Simulation summary

The 19 non-hydroxyl O atoms (those within 4 Å of the defect) at an O vacancy holding two H (charge +2; as one H on metal and a hydroxyl; the missing O was bonded to 3 Ga; nearest metals Ga at 1.8 Å, Ga at 2.0 Å, Ga at 2.2 Å, Ga at 3.1 Å and Zn at 3.6 Å) in gallium zinc oxide (amorphous, 5 Ga per 1 Zn) was studied in DFT-r2SCAN (remark: not checked against measurements; a learned potential made the glass; without the cell's charged background, about 0.2 eV higher per unit of positive charge), where its mean O 1s binding energy shift in the initial-state approximation, relative to the same atoms without the defect equals 0.21 eV.

The 11 O atoms (those within 4 Å of the defect) at interstitial H (charge -1; as H on metal; nearest metals Zn at 1.6 Å, In at 2.0 Å, In at 2.7 Å, Zn at 2.7 Å and Zn at 2.8 Å) in indium zinc oxide (amorphous, 1 In per 1 Zn) was studied in DFT-r2SCAN (remark: not checked against measurements; a learned potential made the glass; usually not the lowest form at this charge; includes a lasting rearrangement of the glass; without the cell's charged background, about 0.2 eV higher per unit of positive charge), where its mean O 1s binding energy shift in the initial-state approximation, relative to the same atoms without the defect equals 0.10 eV.